First-principles data

## amorphous InGaZnO4 of low density (5.24 g/cm³), In atom (with a share of the trapped electrons; neighbours O at 2.13, 2.17 and 2.20 Å; nearest metal Zn at 2.58 Å; 2.58 Å from the defect) at interstitial H (charge -1; as a hydroxyl; nearest metals Ga at 2.4 Å, Zn at 2.5 Å, Zn at 2.5 Å, In at 2.6 Å and In at 3.1 Å)
LAK on r²SCAN geometries results
remark: such values missed their lab check, which had only other elements; a learned potential made the glass; metals trap two of the electrons, and in HSE06 such forms are almost never as stable as charge +1; includes a lasting rearrangement of the glass
C_Q(¹¹⁵In): -346 MHz
EFG asymmetry parameter η: 0.55